Simulation summary

Within r²SCAN molecular dynamics, the recoil ejection of F from the surface of MgO(100) after 0.7 per nm² O-to-2 F replacements on the bare surface (F sitting 1.86 Å below the top atom, 5-fold coordinated to substrate Mg, one run after a 15.3 eV kick straight out along the normal, lateral cell area 1.41 nm², 0 K) is found to have a sphere-integrated magnetic moment on the F after 4.37 fs of 0.00 μB, a sphere-integrated magnetic moment on the F after 9.06 fs of 0.00 μB, a sphere-integrated magnetic moment on the F after 13.37 fs of 0.00 μB, a sphere-integrated magnetic moment on the F after 19.73 fs of 0.00 μB, a sphere-integrated magnetic moment on the F after 25.43 fs of 0.00 μB and a sphere-integrated magnetic moment on the F after 32.48 fs of 0.00 μB.